Simulation summary

At the LAK level, ZnNiP (F-43m) shows a volume of 14.2 Å³ per atom.
According to r²SCAN+D3(BJ), ordered TiTa₀.₅Nb₀.₅Ru₂ (P4/mmm) has a volume of 14.9 Å³ per atom.